cubic GaPdLi₂ (space group F4̄3m) by MACE-MPA-0 (machine-learned potential) → volume 14.2 Å³ per atom